Q: What does PBEsol on rescaled r2SCAN geometries give for P trapped at a vacancy of O in RuO2 (ruthenium(IV) oxide) (P42/mnm, tetragonal) (P coordination: 3 O, host Ru off-site, includes vacancy creation, reference states: gaseous P2 for P, pure element for removed O) (remark: not checked against measurements; run without spin, though r2SCAN would give the crystal moments)?
A: The solution energy (without zero-point energy) is 1.12 eV and the solution energy (with zero-point energy from r2SCAN) is 1.21 eV.

Task: estimate the RPBE + harmonic transition-state theory on rescaled r2SCAN geometries and vibrations result for one additional H atom incorporated in an amorphous Ti42C17N41 matrix (ensemble average over cells, tunneling effects ignored) (remark: not checked against measurements; for H in metallic glasses such barriers are mostly above the measured ones; a learned potential made the glass; may be off by several orders of magnitude).
Answer: log10 of the diffusivity in m²/s (25 °C) -30.0, log10 of the diffusivity in m²/s (100 °C) -25.2 and log10 of the diffusivity in m²/s (400 °C) -16.7

Q: What does r2SCAN on HSE06 geometries give for Au on Si's site next to Se on Si's site in diamond cubic Si (Fd-3m) (charge 0, spin 1/2, about Cs symmetry, nucleus: Si with 4 Si at 2.36 to 2.37 Å, 3.79 Å from the atom with the most spin, mean of 2 alike) (remark: sensitive to the k-mesh; the isotropic part lacks core polarization)?
A: The isotropic ²⁹Si hyperfine coupling a is -25.3 MHz and the axial ²⁹Si hyperfine coupling b (A∥ = a + 2b) is -3.64 MHz.

Task: estimate the r2SCAN on HSE06 geometries result for the V(Al)–N(O) pair in theta-aluminum oxide (C2/m, monoclinic) (charge 0, spin 1, on the Al site with 4 O at a mean 1.77 Å and the O site with 3 Al at a mean 1.83 Å, about Cs symmetry, nucleus: Al with 4 O at 1.76 to 1.84 Å and 1 N at 2.30 Å, 2.3 Å from the atom with the most spin, mean of 2 alike).
Answer: quadrupole coupling eQVzz/h of ²⁷Al 6.34 MHz and net spin on the atom (in its Voronoi cell) 0.011 electrons

Q: What does r2SCAN on HSE06 geometries give for La on Zr's site next to Si on Hf's site in HfZrO4 (Pc) (polar orthorhombic phase, Hf and Zr in alternate (001) planes, charge 0, spin 1/2, about C1 symmetry, nucleus: O with 1 Hf at 1.99 Å, 1 Zr at 2.05 Å and 1 O at 2.19 Å, with the most spin) (remark: a lower, rearranged state exists; in a test radical the isotropic part was over 25% off the all-electron value)?
A: The isotropic ¹⁷O hyperfine coupling a is -75.3 MHz and the axial ¹⁷O hyperfine coupling b (A∥ = a + 2b) is -89.8 MHz.

Q: What does G0W0@ωB97X-D3(BJ)//ωB97X-D3(BJ) give for gaseous NbCl5(NHMe2) (name: pentachloro(dimethylamine)niobium) (remark: not checked against measurements)?
A: The binding energy of occupied level 7 (counted from the highest, with levels of like energy grouped) is 13.4 eV, the binding energy of occupied level 8 (counted from the highest, with levels of like energy grouped) is 13.9 eV, the binding energy of occupied level 9 (counted from the highest, with levels of like energy grouped) is 14.0 eV, the binding energy of occupied level 10 (counted from the highest, with levels of like energy grouped) is 14.1 eV, the binding energy of occupied level 11 (counted from the highest, with levels of like energy grouped) is 14.4 eV and the binding energy of occupied level 12 (counted from the highest, with levels of like energy grouped) is 15.0 eV.

Q: What does HSEsol give for the Ga(Sn)–F(O) pair in rutile stannic oxide (P42/mnm, tetragonal) (most stable configuration of each charge state) (remark: not checked against measurements)?
A: The relaxation volume (charge +1, Fermi level at the valence band top) is -2.8 Å³ and the relaxation volume (charge +1, Fermi level at the conduction band bottom) is 5.8 Å³.

Task: estimate the r²SCAN result for the Sn(Zn) defect in zinc-blende ZnS (F-43m, cubic) (charge +2, atom: Zn with 4 S at 2.30 to 2.44 Å, 3.9 Å from the defect).
Answer: Bader charge of Zn (ground state) 0.94 e and change in the Bader charge of Zn (from the perfect crystal) 0.00 e

Task: estimate the PBEsol ΔSCF on r2SCAN geometries result for the Sr(Zr)–N(O) pair in baddeleyite (zirconium dioxide) (charge -1, on the O site with 3 Zr at 2.05 to 2.16 Å, atom: Sr with 6 O at 2.29 to 2.64 Å and 1 N at 2.68 Å, part of the defect) (remark: such values missed their lab check, which had only other elements).
Answer: core-level Sr 3d binding-energy shift (relative to Sr on Zr's site at charge -2) 1.19 eV

Task: estimate the ωB97X-D3(BJ) result for the gas-phase oxidative addition MoCp2 + GeH4 → MoH(GeH3)Cp2.
Answer: Hirshfeld charge on the Mo in the product 0.33 e

Task: estimate the HSE result for an O vacancy with added N near the interface of amorphous Al2O3 on amorphous InGaZn4O7 (1.0 Å into the amorphous InGaZn4O7 from interface 1) (remark: one site in one model).
Answer: net spin moment (charge state +5) 0.00 μB, length of the N atom's shortest bond, to O (charge state +5) 1.207 Å and intrinsic atomic orbital (IAO) charge of the N atom (charge state +5) 0.38 e

Task: estimate the r2SCAN with a full core hole result for an O atom (neighbours Ga at 1.88 Å (which has 4 O), Zn at 1.94 Å (4 O), Zn at 2.00 Å (4 O), Zn at 2.01 Å (4 O)) in amorphous Ga-Zn oxide (Ga:Zn = 1:5) (defect-free, quenched sample 7, 1 eV broadening, energy scale calibrated to ZnO's measured peak) (remark: not checked against measurements; a learned potential made the glass).
Answer: peak cross-section of the O K-edge absorption (the only peak) 1.40 Mb

Q: What does rev-vdW-DF2 give for AlCl3 on Al-terminated Al3Ti(110) with 17.9 Ti atoms per nm² preadsorbed (in-plane cell area 1.4 nm²) (remark: the surface itself rearranges; the program warned about an electronic state; an adsorbed state may be short-lived; it may split as it lands)?
A: The work function change on adsorption is 0.28 eV and the highest harmonic wavenumber of the adsorbate is 440 cm-1.

Q: What does LAK on r2SCAN geometries give for an O atom (bonded to 1 In and 2 Ga at 1.85 to 2.15 Å) in amorphous In-Ga oxide (In:Ga = 2:1) (defect-free, quenched sample 3) (remark: such values missed their lab check; a learned potential made the glass)?
A: The quadrupole coupling C_Q of ¹⁷O is 2.83 MHz.

Q: What does ωB97M-V//ωB97X-D3(BJ) give for the gas-phase proton-transfer reaction TiI4 + HBr → TiBrI3 + HI (remark: this method missed its lab check on transition metals' reaction enthalpies)?
A: The reaction enthalpy at 298 K is -13.0 kJ/mol, the Gibbs energy of reaction at 100 °C and 1 bar is -18.3 kJ/mol, the Gibbs energy of reaction at 200 °C and 1 bar is -19.8 kJ/mol, the Gibbs energy of reaction at 300 °C and 1 bar is -21.3 kJ/mol and the Gibbs energy of reaction at 400 °C and 1 bar is -22.9 kJ/mol.

Task: estimate the RPBE//r2SCAN+rVV10 result for the reaction Ti(NMe2)4 → Ti(NMe2)3* + NMe2* (dissociative adsorption) on bare Cu(100) (1.01 nm² cell) (remark: r2SCAN+rVV10 missed its lab check on barriers; crowded by its periodic images).
Answer: activation barrier (from the adsorbed state) 0.51 eV, transition-state energy (relative to the separated reactants) 2.24 eV, reverse barrier 0.13 eV and overall barrier (largest rise from any state to a later one) 2.24 eV

Q: What does rev-vdW-DF2 give for the SiCl4* → SiCl3* + Cl* step on Si-terminated NbSi2(10-12) at a CH3 precoverage of 6.5 nm⁻² (in-plane cell area 1.53 nm²) (remark: this method missed its lab check on clean surfaces' barriers; the barrier may be too high, as the path starts above the reactants' lowest state; the surface itself rearranges; may include a further rebuilding of the surface; the barrier may be too low, as DFT didn't follow the whole path)?
A: The energy of the transition state relative to the gas-phase reactant is 1.08 eV.

Q: What does r2SCAN ΔSCF on r2SCAN+rVV10 geometries give for a surface Ga atom (bonded to 3 N, and to Cl of the adsorbate; 0.1 Å below the adsorbate-free surface's top heavy atom; one of 2 alike) beside intact adsorbed HfCl4 on clean GaN(10-10) surface (coverage 1.01 × 10¹⁴ cm⁻²) (remark: its lab check passed, but had no case like this; its calibration, in a metal, may not carry over)?
A: The core-level Ga 2p3/2 binding energy (from the vacuum level of the adsorbate-free surface, calibrated to one measured line) is 1122.56 eV.

Task: estimate the optB86b-vdW on r2SCAN geometries result for dissolved Be in TaC (Fm-3m) (rich limits set by the pure elements or spontaneous vacancies, ignoring other compounds) (remark: the same calculation in r2SCAN missed its lab check).
Answer: equilibrium activation energy of diffusion by C vacancies, from its most stable site (Ta-rich) 2.66 eV and equilibrium activation energy of diffusion by C vacancies, from its most stable site (C-rich) 3.66 eV

Q: What does r2SCAN-D4 on a saddle from the learned potential OrbMol-v2 give for the gas-phase ligand exchange SiCl(CH2CH3)(CH3)2 + Zn(C2H5)2 → SiCl(CH2CH3)2(CH3) + Zn(C2H5)(CH3) (remark: not checked against measurements; DFT didn't confirm this saddle)?
A: The transition-state electronic energy relative to the separated reactants (singlet path) is 159.1 kJ/mol.

Task: estimate the HSE result for the Ni(Si) defect in ZrSiO4 (zirconium orthosilicate) (I41/amd, tetragonal) (remark: less sure for a partly filled d or f shell; a charge may not be stable; the carriers may be the host's own; the host's gap may be too narrow; this method missed its lab check).
Answer: transition level above valence band (-2/-3) 6.39 eV and transition level below conduction band (-2/-3) 0.07 eV

Task: estimate the HSE06 on r2SCAN+rVV10 geometries result for In-substituted ZnO in the rocksalt structure (cation-site occupancy: 12.5% In, 6.25% compensating vacancies) (fully relaxed, single Zn39In6O48 SQS) (remark: the same calculation in r2SCAN+rVV10 missed its lab check).
Answer: energy relative to the wurtzite phase 145.3 meV per formula unit

Q: What does r2SCAN+rVV10 give for one adsorbed Re atom on an Ir(100) substrate (remark: this method missed its lab check on metal adatoms)?
A: The adsorption energy from the free atom (negative if bound) is -7.064 eV.

Q: What does PBEsol on HSE06 geometries give for the Al(La) defect in hexagonal lanthana (P-3m1, trigonal) (charge -1, spin 1/2, about Cs symmetry, nucleus: La with 7 O at 2.35 to 2.70 Å, 8.62 Å from the atom with the most spin) (remark: the cell is far too small for this state)?
A: The net spin on the atom (in its Voronoi cell) is 0.005 electrons.

Task: estimate the HSE06 on r2SCAN geometries result for an O atom (bonded to 2 In and 1 Zn; 3.93 Å from the defect) at an O vacancy with one H 2.3 Å away (charge -1; as H on metal; the missing O was bonded to 1 In and 3 Zn; the metals nearest to the vacant site are In at 1.5 Å, Zn at 1.7 Å, Zn at 1.9 Å, Zn at 2.4 Å and Zn at 3.4 Å) in a-InZnO (In:Zn = 1:1) (remark: such values missed their lab check; a learned potential made the glass; it may ionize in a larger cell; metals trap two of the electrons, and in HSE06 such forms are almost never as stable as charge +1).
Answer: quadrupole coupling C_Q of ¹⁷O -4.04 MHz

Q: What does HSE give for an O vacancy with added H and OH near the interface of SiO2 on Si(001) (model 3) (0.4 Å into the amorphous SiO2 from interface 1) (remark: one site in one model; shallow levels aren't counted; a lower structure may be missing; its depth differs with its charge)?
A: The stable charge across the gap of Si is 0.00 e.

Task: estimate the r²SCAN result for GaSb (gallium antimonide) (F-43m, cubic) (under [221] uniaxial tensile stress).
Answer: lowest phonon frequency (over a small supercell's wavevectors without the translations, negative if imaginary, at 17.5% tensile strain) 1.53 THz

Task: estimate the PBEsol on r2SCAN+rVV10 geometries result for (In, Cl) co-doped rutile TiO2 with 1 In replacing Ti and 1 Cl replacing O in 16 formula units (most stable ordering identified (Cm), optimized at zero stress, undistorted rutile axes labeled so that a ≤ b) (remark: not checked against measurements; the rutile cell can't hold a distortion that may lower it).
Answer: mean Born effective charge of Ti along a 5.76 e, mean Born effective charge of Ti along b 5.71 e, mean Born effective charge of Ti along c 7.19 e, mean Born effective charge of In along a 3.92 e, mean Born effective charge of In along b 3.93 e and mean Born effective charge of In along c 4.12 e

Task: estimate the r²SCAN result for a Zn atom (with a share of the trapped electrons; neighbours O at 1.93, 2.01 and 2.09 Å; nearest metal In at 2.62 Å; 4.12 Å from the defect) at interstitial H (charge -1; as a hydroxyl; nearest metals Ga at 2.4 Å, In at 2.5 Å, Ga at 2.5 Å, Zn at 2.6 Å and Zn at 2.6 Å) in amorphous mixed oxide of indium, gallium and zinc in the atomic proportions 5:1:6 (remark: such values missed their lab check; a learned potential made the glass; it may ionize in a larger cell; metals trap two of the electrons, and in HSE06 such forms are almost never as stable as charge +1; includes a lasting rearrangement of the glass; the sign means little, as η is near 1).
Answer: quadrupole coupling C_Q of ⁶⁷Zn -15.3 MHz and field-gradient asymmetry η 0.96

Q: What does r2SCAN+rVV10 give for the band of the Hf-O stretch of OH bonded to Ga and Hf (mixed with the skeletal bend at Ga bonded to two C and two O; one mode per cell) at the reacting site after the step Hf-O-H* + GaMe3 → Hf-O-GaMe2* + CH4 (earlier: HfCl4 binds at O-H and loses Cl as HCl, then H2O replaces the grafted group's Cl with OH, releasing HCl (three times)) on alpha-cristobalite SiO2 (101) surface carrying 4.9 × 10¹⁴ single silanols/cm² (in-plane cell area of 1.6 nm²) (remark: such values missed their lab check in r2SCAN+rVV10; the product may have lower forms)?
A: The harmonic wavenumber is 552 cm-1.

Q: What does r2SCAN ΔSCF on r2SCAN+rVV10 geometries give for a Cl atom (in ClMoO2; bonded to Mo) of the adsorbed product of the step S-H* + MoO2Cl2 → S-MoO2Cl* + HCl on Ge(100)-(2×1), with one SH and one H on each dimer, and every SH on the same side of the row (coverage 0.78 per nm²) (remark: not checked against measurements; the product may have lower forms; less sure, as electrons probably drifted into a level that the hole pulls down)?
A: The core-level Cl 2p3/2 binding-energy shift (relative to Cl bonded to Mo in gaseous MoO2Cl2) is -2.35 eV and the final-state (screening) part of the Cl 2p3/2 shift (relative to Cl bonded to Mo in gaseous MoO2Cl2) is -1.97 eV.

Task: estimate the B3LYP-D4/C-PCM with no outer waters result for the neutral complex [Cu(C5H7O2)2(H2O)2] in water (octahedral, doublet, ligand bound by 4 carbonyl O; ligand, in any protonation state: acetylacetonate).
Answer: highest harmonic wavenumber 3850 cm-1